Calculations on a surface Zr atom (bonded to 8 O; 1.9 Å below the adsorbate-free surface's top heavy atom) beside intact adsorbed SiMe3(OEt) on ZrO2(-111) (monoclinic, hydroxylated, bridging OH at 4.5 nm⁻²) (adsorbed at a surface density of 0.75 × 10¹⁴ per cm²) with r2SCAN ΔSCF on r2SCAN+rVV10 geometries (remark: its lab check passed, but had no case like this; a bond of the surface opens; less sure for a transition metal in a compound) yield an EB(Zr 3d5/2) − EB(substrate Zr 3d5/2) of 0.16 eV, a Zr 3d5/2 core-level shift excluding final-state screening, relative to the same line of the substrate of 0.13 eV and a relaxation contribution to the Zr 3d5/2 chemical shift with respect to the substrate peak of 0.03 eV. With PBEsol ΔSCF on r2SCAN+rVV10 geometries, we obtain for a Zr atom (in C6H18N3Zr; bonded to 3 N, and to 2 O of the surface) of the adsorbed product of the step Zr(NMe2)4 → Zr(NMe2)3* + NMe2* on bare wurtzite ZnO(10-10) surface (adsorbed at a surface density of 0.75 × 10¹⁴ per cm²) (remark: not checked against measurements; the product may have lower forms; less sure for a transition metal in a compound) a Zr 3d5/2 core-level shift vs. Zr bonded to 4 N in gas-phase Zr(NMe2)4 of 1.27 eV.